Calculated properties

* CoF2 (Pnma): r2SCAN+U Co 3d orbital occupancy per atom 7.1, band center ε_3d − E_VBM of occupied Co states -2.09 eV, F 2p orbital occupancy per atom 5.7, band center ε_2p − E_VBM of occupied F states -4.02 eV
* AuPdPtZn (P4mm): DFT-r2SCAN Pd 4d orbital occupancy per atom 9.5, mean energy of the filled palladium 4d states measured from the Fermi level -2.54 eV, Pt 5d orbital occupancy per atom 9.3, mean energy of the filled platinum 5d states measured from the Fermi level -2.87 eV, Au 5d orbital occupancy per atom 9.7, mean energy of the filled gold 5d states measured from the Fermi level -4.04 eV